reduced-density amorphous InGaZnO₄ (ρ = 5.24 g cm⁻³), O atom (bonded to 1 In and 2 Ga; 2.61 Å from the defect) at an O vacancy with one H 3.1 Å away (charge -1; as H on metal; the missing O was bonded to 1 In, 2 Ga and 1 Zn; the metals nearest to the vacant site are Zn at 1.6 Å, In at 2.0 Å, Ga at 2.3 Å, In at 3.2 Å and Ga at 3.4 Å); LAK on r2SCAN geometries (remark: such values missed their lab check; a learned potential made the glass; it may ionize in a larger cell; metals trap two of the electrons, and in HSE06 such forms are almost never as stable as charge +1; the sign means little, as η is near 1); NQCC C_Q for ¹⁷O -4.30 MHz
a-InGaZnO (In:Ga:Zn = 3:2:1), O atom (bonded to 2 In and 2 Ga; 3.98 Å from the defect) at interstitial H (charge -1; as H on metal; nearest metals Ga at 1.7 Å, In at 2.1 Å, In at 2.1 Å, In at 2.9 Å and Ga at 3.2 Å); r2SCAN (remark: such values missed their lab check; a learned potential made the glass; usually not the lowest form at this charge); NQCC C_Q for ¹⁷O -3.27 MHz; electric field gradient asymmetry parameter 0.26
amorphous indium gallium oxide with an atomic In:Ga ratio of 1:2, O atom (bonded to 2 In and 1 Ga; 2.77 Å from the defect) at an O vacancy holding one H (charge -1; as H on metal; the missing O was bonded to 2 In and 1 Ga; nearest metals Ga at 1.6 Å, In at 2.4 Å, In at 2.5 Å, Ga at 3.2 Å and Ga at 3.4 Å); LAK on r2SCAN geometries (remark: such values missed their lab check; a learned potential made the glass; metals trap two of the electrons, and in HSE06 such forms are almost never as stable as charge +1; includes a lasting rearrangement of the glass); NQCC C_Q for ¹⁷O 4.77 MHz
amorphous In-Ga-Zn oxide (In:Ga:Zn = 3:1:1), O atom (bonded to 3 In; 3.34 Å from the defect) at an O vacancy holding one H (charge +1; as H on metal; the missing O was bonded to 2 In and 2 Zn; nearest metals Zn at 1.7 Å, Zn at 1.8 Å, In at 2.5 Å, In at 2.7 Å and Zn at 3.6 Å); r2SCAN (remark: such values missed their lab check; a learned potential made the glass); NQCC C_Q for ¹⁷O 6.21 MHz; electric field gradient asymmetry parameter 0.17
amorphous gallium zinc oxide with an atomic Ga:Zn ratio of 1:2, O atom (bonded to 2 Ga and 2 Zn at 1.92 to 2.07 Å), melt-quench model no. 7, without defects; HSE06 on r2SCAN geometries (remark: such values missed their lab check; a learned potential made the glass); NQCC C_Q for ¹⁷O -2.77 MHz
amorphous gallium zinc oxide with an atomic Ga:Zn ratio of 5:1, O atom (bonded to 2 Ga and 1 Zn; 3.53 Å from the defect) at an O vacancy (charge +2; the missing O was bonded to 3 Ga; nearest metals Ga at 1.8 Å, Ga at 1.9 Å, Ga at 2.6 Å, Ga at 3.2 Å and Ga at 3.3 Å); r2SCAN (remark: such values missed their lab check; a learned potential made the glass; includes a lasting rearrangement of the glass); NQCC C_Q for ¹⁷O 6.09 MHz; electric field gradient asymmetry parameter 0.22
amorphous indium zinc oxide with an atomic In:Zn ratio of 2:1, O atom (bonded to 3 In; 2.80 Å from the defect) at an O vacancy with one H 2.7 Å away (charge -1; as H on metal; the missing O was bonded to 3 In and 1 Zn; the metals nearest to the vacant site are In at 1.5 Å, In at 2.1 Å, Zn at 2.2 Å, In at 2.4 Å and In at 3.7 Å); HSE06 on r2SCAN geometries (remark: such values missed their lab check; a learned potential made the glass; it may ionize in a larger cell; metals trap two of the electrons, and in HSE06 such forms are almost never as stable as charge +1); NQCC C_Q for ¹⁷O 4.23 MHz
amorphous gallium zinc oxide with an atomic Ga:Zn ratio of 2:1, O atom (bonded to 2 Ga and 1 Zn; 3.24 Å from the defect) at an O vacancy with one H 2.6 Å away (charge -1; as H on metal; the missing O was bonded to 3 Ga; the metals nearest to the vacant site are Ga at 1.4 Å, Ga at 1.6 Å, Ga at 2.2 Å, Ga at 3.4 Å and Zn at 3.4 Å); HSE06 on r2SCAN geometries (remark: such values missed their lab check; a learned potential made the glass; metals trap two of the electrons); NQCC C_Q for ¹⁷O 5.85 MHz
amorphous In-Ga-Zn oxide (In:Ga:Zn = 1:3:2), O atom (bonded to 2 Ga and 1 Zn; to 2 Ga and 2 Zn without the defect; 1.65 Å from the defect) at an O vacancy (charge +2; the missing O was bonded to 2 Ga and 1 Zn; nearest metals Ga at 1.9 Å, Zn at 2.6 Å, Ga at 2.6 Å, Ga at 3.3 Å and Zn at 3.4 Å); HSE06 on r2SCAN geometries (remark: such values missed their lab check; a learned potential made the glass); NQCC C_Q for ¹⁷O 5.70 MHz
a-InGaZnO (In:Ga:Zn = 4:1:1), O atom (bonded to 2 In and 1 Ga; 3.64 Å from the defect) at an O vacancy with one H 2.5 Å away (charge -1; as H on metal; the missing O was bonded to 4 In; the metals nearest to the vacant site are In at 1.9 Å, In at 2.0 Å, In at 2.0 Å, In at 2.4 Å and In at 3.7 Å); HSE06 on r2SCAN geometries (remark: such values missed their lab check; a learned potential made the glass; the structure isn't a minimum in HSE06; it may ionize in a larger cell; metals trap two of the electrons, and in HSE06 such forms are almost never as stable as charge +1; includes a lasting rearrangement of the glass); NQCC C_Q for ¹⁷O 5.31 MHz
amorphous In-Zn oxide (In:Zn = 1:2), O atom (bonded to 1 In and 3 Zn; 3.66 Å from the defect) at interstitial H (charge +1; as a hydroxyl; nearest metals Zn at 2.4 Å, Zn at 2.4 Å, Zn at 2.5 Å, Zn at 2.6 Å and In at 2.6 Å); LAK on r2SCAN geometries (remark: such values missed their lab check; a learned potential made the glass; the sign means little, as η is near 1); NQCC C_Q for ¹⁷O -0.99 MHz
amorphous gallium zinc oxide with an atomic Ga:Zn ratio of 1:5, O atom (bonded to 3 Zn at 1.92 to 1.98 Å), melt-quench model no. 7, without defects; r2SCAN (remark: such values missed their lab check; a learned potential made the glass); NQCC C_Q for ¹⁷O 3.65 MHz; electric field gradient asymmetry parameter 0.11
amorphous indium gallium oxide with an atomic In:Ga ratio of 2:1, O atom (bonded to 4 In; 3.12 Å from the defect) at an O vacancy (charge +2; the missing O was bonded to 4 In; nearest metals In at 2.3 Å, In at 2.4 Å, In at 2.5 Å, In at 2.8 Å and In at 3.0 Å); HSE06 on r2SCAN geometries (remark: such values missed their lab check; a learned potential made the glass); NQCC C_Q for ¹⁷O 4.27 MHz
amorphous In-Ga-Zn oxide (In:Ga:Zn = 2:3:1), O atom (bonded to 1 In and 2 Ga; 3.69 Å from the defect) at interstitial H (charge -1; as a hydroxyl; nearest metals Ga at 2.1 Å, Ga at 2.3 Å, In at 2.4 Å, Zn at 2.7 Å and Zn at 3.2 Å); HSE06 on r2SCAN geometries (remark: such values missed their lab check; a learned potential made the glass; the structure isn't a minimum in HSE06; metals trap two of the electrons, and in HSE06 such forms are almost never as stable as charge +1); NQCC C_Q for ¹⁷O 5.63 MHz
amorphous In-Ga oxide (In:Ga = 1:1), O atom (bonded to 4 In; 2.59 Å from the defect) at interstitial H (charge -1; as H on metal; nearest metals Ga at 1.7 Å, In at 1.9 Å, Ga at 2.9 Å, Ga at 3.0 Å and In at 3.5 Å); LAK on r2SCAN geometries (remark: such values missed their lab check; a learned potential made the glass; usually not the lowest form at this charge); NQCC C_Q for ¹⁷O 3.08 MHz
amorphous indium zinc oxide with an atomic In:Zn ratio of 1:5, O atom (bonded to 5 Zn at 2.02 to 2.16 Å), melt-quench model no. 5, without defects; HSE06 on r2SCAN geometries (remark: such values missed their lab check; a learned potential made the glass); NQCC C_Q for ¹⁷O 2.34 MHz
a-InGaZnO (In:Ga:Zn = 1:2:1), O atom (bonded to 2 In and 1 Ga; 3.29 Å from the defect) at interstitial H (charge -1; as H on metal; nearest metals Ga at 1.7 Å, In at 2.1 Å, Zn at 3.5 Å, Ga at 3.6 Å and Ga at 3.8 Å); LAK on r2SCAN geometries (remark: such values missed their lab check; a learned potential made the glass; usually not the lowest form at this charge; includes a lasting rearrangement of the glass); NQCC C_Q for ¹⁷O 4.74 MHz
amorphous indium gallium oxide with an atomic In:Ga ratio of 1:5, O atom (bonded to 3 Ga; 2.99 Å from the defect) (the higher in coupling of 2 such) at an O vacancy holding one H (charge +1; as H on metal; the missing O was bonded to 1 In and 2 Ga; nearest metals Ga at 2.0 Å, In at 2.1 Å, Ga at 3.0 Å, Ga at 3.1 Å and Ga at 3.6 Å); LAK on r2SCAN geometries (remark: such values missed their lab check; a learned potential made the glass); NQCC C_Q for ¹⁷O 5.89 MHz
amorphous Ga-Zn oxide (Ga:Zn = 1:1), O atom (bonded to 2 Ga and 1 Zn; 2.11 Å from the defect) at an O vacancy (charge +2; the missing O was bonded to 1 Ga and 3 Zn; nearest metals Ga at 2.1 Å, Zn at 2.7 Å, Zn at 2.8 Å, Zn at 2.9 Å and Ga at 3.2 Å); r2SCAN (remark: such values missed their lab check; a learned potential made the glass; includes a lasting rearrangement of the glass); NQCC C_Q for ¹⁷O 4.63 MHz; electric field gradient asymmetry parameter 0.88
a-InGaZnO (In:Ga:Zn = 10:1:1), O atom (bonded to 1 In, 1 Ga and 1 Zn at 1.83 to 2.13 Å), melt-quench model no. 7, without defects; HSE06 on r2SCAN geometries (remark: such values missed their lab check; a learned potential made the glass; the sign means little, as η is near 1); NQCC C_Q for ¹⁷O -4.65 MHz
amorphous indium gallium oxide with an atomic In:Ga ratio of 3:1, O atom (bonded to 4 In; 2.70 Å from the defect) at an O vacancy holding one H (charge -1; as H on metal; the missing O was bonded to 4 In; nearest metals In at 1.7 Å, In at 2.3 Å, In at 2.4 Å, In at 2.7 Å and In at 3.2 Å); LAK on r2SCAN geometries (remark: such values missed their lab check; a learned potential made the glass; it may ionize in a larger cell; metals trap two of the electrons, and in HSE06 such forms are almost never as stable as charge +1); NQCC C_Q for ¹⁷O 2.77 MHz
amorphous indium zinc oxide with an atomic In:Zn ratio of 5:1, O atom (bonded to 4 In; 2.92 Å from the defect) at an O vacancy (charge +2; the missing O was bonded to 3 In; nearest metals In at 1.9 Å, In at 2.1 Å, In at 3.0 Å, In at 3.6 Å and In at 3.7 Å); r2SCAN (remark: such values missed their lab check; a learned potential made the glass; includes a lasting rearrangement of the glass); NQCC C_Q for ¹⁷O 1.84 MHz; electric field gradient asymmetry parameter 0.22
amorphous In-Ga-Zn oxide (In:Ga:Zn = 1:3:6), O atom (bonded to 1 Ga and 2 Zn; 3.22 Å from the defect) at an O vacancy holding one H (charge +1; as H on metal; the missing O was bonded to 1 Ga and 3 Zn; nearest metals Zn at 1.8 Å, Zn at 1.8 Å, Zn at 2.7 Å, Zn at 2.9 Å and Ga at 2.9 Å); HSE06 on r2SCAN geometries (remark: such values missed their lab check; a learned potential made the glass; includes a lasting rearrangement of the glass); NQCC C_Q for ¹⁷O 4.42 MHz
amorphous In-Ga-Zn oxide (In:Ga:Zn = 2:1:3), O atom (of a hydroxyl; neighbours Zn at 2.12 Å (which has 4 O), In at 2.24 Å (6 O), In at 2.26 Å (5 O); H at 1.006 Å; 1.01 Å from the defect) at interstitial H (charge -1; as a hydroxyl; nearest metals Zn at 2.6 Å, Zn at 2.6 Å, In at 2.6 Å, In at 2.8 Å and In at 2.8 Å); HSE06 on r2SCAN geometries (remark: such values missed their lab check; a learned potential made the glass; it may ionize in a larger cell; metals trap two of the electrons, and in HSE06 such forms are almost never as stable as charge +1; includes a lasting rearrangement of the glass); NQCC C_Q for ¹⁷O -3.81 MHz; electric field gradient asymmetry parameter 0.78